Yb3Sn5 in Cmcm, #63 by r²SCAN -> average QTAIM charge of Yb 1.31 e, average QTAIM charge of Sn -0.79 e
BaMgBiI in R-3m, #166 by r²SCAN+rVV10 -> cell volume per atom 39.8 Å^3/atom
MnFe6Ge6 in Immm, #71 by r²SCAN -> net spin moment 1.32 μB/atom
Pd3Pt in I4/mmm, #139 by r²SCAN -> 450 nm reflectance 68 %, 550 nm reflectance 72 %, 633 nm reflectance 75 %, 650 nm reflectance 76 %
AgTlAt2 in I4/mcm by r²SCAN+rVV10 shifted to the HSE06 gap -> refractive index perpendicular to the c axis at 589 nm 3.09, refractive index along the c axis at 589 nm 3.14
Ca2NiRhGe4 in Amm2 by r²SCAN -> incompressibility 76 GPa
MgAu3In in P2_1/m, #11 by r²SCAN -> ρλ along the worst axis 20.3 ×10⁻¹⁶ Ω m²
YBi2TaO8 in Cmmm by r²SCAN -> 450 nm reflectance 19 %, 550 nm reflectance 19 %, 633 nm reflectance 14 %, 650 nm reflectance 14 %
Ba2SrTe3 in Immm, #71 by r²SCAN + spin-orbit coupling -> bandgap (r2SCAN, SOC included) 1.73 eV
RbNa2In3I6 in C2/m, #12 by r²SCAN+rVV10 -> magnitude of C_Q(Na) 1.06 MHz, frequency of the uppermost Na NQR line 0.534 MHz
NaTl2MoF6 in Fm-3m by r²SCAN+U -> 2p-projected electron count per F site in the occupied bands 5.6, normalized first moment of the occupied F 2p projected density of states about the VBM -4.16 eV
La2NiPtO6 in C2/m, #12 by HSE -> theoretical min. direct gap 3.55 eV, theoretical band gap including spin-orbit coupling 3.46 eV